First-principles data

compound; case; theory; remark; Cu 2p3/2 BE (vs. EF, one-point calibration to experiment) [eV]; copper 2p3/2 core-electron binding energy shift (ΔCEBE) from the same level in the substrate [eV]
bare Cu(100); "surface Cu atom (bonded to 8 Cu, and to Ru of the adsorbate; level with the adsorbate-free surface's top heavy atom; one of 3 alike) beside intact adsorbed Ru(EtCp)2, coverage 0.99 per nm²"; PBEsol ΔSCF on r2SCAN+rVV10 geometries; "its lab check passed, but had no case like this; partly dissociated, with a bond stretched by over 18%"; 932.49; -0.32